DFT results

[r²SCAN+rVV10] NaLi2ErI6 in C2: largest squared coupling factor of the longitudinal thickness mode = 0.2 %, piezoelectric charge coefficient d_33 along the direction of its maximum = 3.3 pC/N, e_33,max = 0.06 C/m2, largest thin-film transverse piezoelectric coefficient e31,f = 0.07 C/m2, g_33,max = 46.9 mV m/N, maximum energy harvesting figure of merit e31,f²/ε = 0.1 GPa
[r2SCAN] Fe3CoAl4 in I4/mmm: bulk modulus K = 133 GPa